First-principles data

According to r²SCAN, silver chromium diselenide in P63/mmc has a first-neighbor distance r(Ag–Se) of 2.48 Å and a first-neighbor distance r(Cr–Se) of 2.53 Å. At the r²SCAN level, the Ta-Nb-Pt compound Ta2Nb5Pt in I4/mmm shows a first-neighbor distance r(Ta–Nb) of 2.81 Å, a first-neighbor distance r(Nb–Nb) of 2.83 Å and a first-neighbor distance r(Nb–Pt) of 2.83 Å. According to r²SCAN, Y4AgSe3 in Cmmm has a first-neighbor distance r(Ag–Y) of 2.90 Å and a first-neighbor distance r(Y–Se) of 2.90 Å. At the r²SCAN level, IrSn3S (iridium tin sulfide) in C2/c shows a first-neighbor distance r(Ir–Sn) of 2.54 Å and a first-neighbor distance r(Sn–S) of 2.73 Å. At the r²SCAN+rVV10 level, Cs2RbTbCl6 in P21/c shows a first-neighbor distance r(Tb–Cl) of 2.64 Å, a first-neighbor distance r(Rb–Cl) of 3.13 Å and a first-neighbor distance r(Cs–Cl) of 3.45 Å. At the r²SCAN level, BaNbS3 (barium niobium sulfide) in Pm-3m shows a first-neighbor distance r(Nb–S) of 2.44 Å and a first-neighbor distance r(Ba–S) of 3.45 Å. At the r²SCAN+rVV10 level, Sr2NiSb2 (strontium nickel antimonide) in C2/m shows a first-neighbor distance r(Ni–Sb) of 2.46 Å and a first-neighbor distance r(Sr–Sb) of 3.34 Å. According to r²SCAN, TiNiB (titanium nickel boride) in Cmcm has a first-neighbor distance r(B–B) of 1.75 Å, a first-neighbor distance r(Ni–B) of 2.18 Å and a first-neighbor distance r(Ti–B) of 2.34 Å.